crystal  space group  case  method  remark  result
BaMn2N2  I4/mmm  -  r2SCAN  -  volume 14.6 Å³ per atom
Ti₂Hf₂Sc₂C  R-3m  -  the learned potential PET-MAD, at its own relaxed structure and not DFT's  -  volume in a learned potential, at its own relaxed structure 18.81 Å³ per atom; formation energy in a learned potential, at its own relaxed structures -0.301 eV per atom; energy above rivals in a learned potential, at its own relaxed structures 35 meV per atom
AlTiSi  Cmcm  -  PBEsol  -  mean linear thermal expansion at 300 K in the full quasi-harmonic approximation by PBEsol 10.8 10⁻⁶/K; share of the other modes' expansion at 300 K that stiffening modes cancel, by PBEsol 0.0 %
CsAcO2  P63/mmc  -  r2SCAN  -  volume 22.8 Å³ per atom
Zn₂SbBF₄  Pna2₁  -  r2SCAN+rVV10 with independent particles and HSE06's gap  -  electronic permittivity by independent particles 4.21; Abbe number 11.1; spread of the onset of absorption between polarisations 0.19 eV; absorption coefficient at 589 nm 0.00 per μm
Ir₆MoLi  P-6m2  -  time-dependent r2SCAN  -  main peak of electron energy loss by TDDFT 30.2 eV
CaZnSi2  Cmcm  -  PBEsol with the coupling to phonons  -  Sommerfeld coefficient γ 3.95 mJ/(mol K²)
PtKRbTe₂  Imm2  temperature: 300, bands: hse06, carriers: holes, doping: 19  perturbation theory (r2SCAN)  -  electronic permittivity, as AMSET was given it 6.3
La₄O₅Te  P-3m1  -  HSE06  without LO-TO splitting  top optical phonon 528 cm⁻¹
CdK₂F₄  I4/mmm  -  HSE06, on the structure from r2SCAN, of the electrons alone, at long wavelengths  -  birefringence in HSE06 0.001; refractive index in HSE06 1.411
RhLi₂Sb  F-43m  -  r2SCAN+rVV10  -  net moment 0.00 μB per atom
Lu3Al  Pm-3m  -  linear response in PBEsol  -  electron-phonon coupling λ 0.41
BaCeAs2  P63/mmc  -  r2SCAN+rVV10  -  lattice thermal conductivity in its worst direction at 300 K by the Boltzmann equation in r2SCAN 6.29 W/(m K); share of the lattice thermal conductivity that is tunnelling between modes at 300 K by the Boltzmann equation in r2SCAN 2 %; mean width of the phonons, as a share of their frequency, at 300 K by the Boltzmann equation in r2SCAN 0.6 %; ratio of the best direction's lattice thermal conductivity to the worst's at 300 K by the Boltzmann equation in r2SCAN 1.18; free path beyond which half of the heat is carried at 300 K by the Boltzmann equation in r2SCAN 28.8 nm; mean lattice thermal conductivity with one isotope of each element at 300 K by the Boltzmann equation in r2SCAN 7.11 W/(m K)
ZnIBr₂Cl  C2/c  -  r2SCAN+rVV10  without LO-TO splitting  top optical phonon 299 cm⁻¹
half-Heusler PbAuLa  -  -  r2SCAN  -  density 10.28 g/cm³; states at Fermi level 0.01 per eV per atom
WNbKO₆  Pnma  -  r2SCAN  -  volume 15.6 Å³ per atom
TiP-type HfAs  -  -  r2SCAN  -  resistivity at 300 K of a square wire 8 nm wide in r2SCAN 55.1 μΩ cm
TlF  Pbcm  -  HSE06  -  computed least direct gap 3.84 eV
Tl₂Pd  I4/mcm  -  r2SCAN, from the optical spectrum  -  plasma energy of the free electrons 5.10 eV
ZnZr₄Hf₃  P-6m2  -  r2SCAN  -  energy of formation 0.02 eV per atom
rhombohedral Sn₂K₂O₃  -  -  r2SCAN+rVV10, averaged at 300 K  -  mean hole mass 0.23 mₑ
Ac₂GeCl₂  P-3m1  -  r2SCAN+rVV10  -  energy of formation -2.02 eV per atom
Li2PtP  R3m  -  r2SCAN  -  density 6.79 g/cm³; energy above competing phases -33 meV/atom; cohesive energy 3.87 eV/atom; states at Fermi level 0.27 per eV per atom
CuNa₂SbBr₆  R3  -  HSE06  -  computed band gap 3.33 eV